compound & space group & theory & remark & energy of formation [eV per atom] \\
\hline
SrPdAu4 & F-43m & HSE06 & doubtful: it includes the strain energy of another functional's geometry & -0.44 \\
Rb4AuHCl2 & P2/m & PBEsol+D3 & - & -1.05 \\
Zr6CuP2 & P-62m & r²SCAN & - & -0.81 \\
LaRhP & P63/mmc & SevenNet-0 (machine-learned potential) & - & -1.27 \\
Rb5NaSOTe & P4mm & r2SCAN+D3(BJ)-ATM & doubtful: it includes the strain energy of another functional's geometry & -1.15 \\
Ti2Rh2Co3Ni & Fmmm & LDA & doubtful: it includes the strain energy of another functional's geometry & -0.46 \\
ordered TiS1.5Te0.5 & P3m1 & BEEF-vdW & - & -1.19 \\
Pd6InSn & Fm-3m & PET-OMat-S (machine-learned potential) & - & -0.49 \\
Sc2PdAl6 & P-3m1 & OFR2 & - & -0.50 \\
ordered GaP0.8Sb0.2 & I-4m2 & WC & doubtful: it includes the strain energy of another functional's geometry & -0.30 \\
Li3MgZn6Al2 & R3m & HSE06 & - & -0.14 \\
CsInCl3 & Fm-3m & PBEsol+D3(BJ) & doubtful: it includes the strain energy of another functional's geometry & -1.60 \\